baddeleyite-type HfO2, cadmium replacing hafnium, charge -1, spin 1/2, about C1 symmetry, nucleus: Cd with 7 O at 2.15 to 2.46 Å, part of the defect, 2.46 Å from the atom with the most spin
functional: r2SCAN on HSE06 geometries
remark: this charge is never the stable one
spin density integrated over the atom's Voronoi cell: 0.028 electrons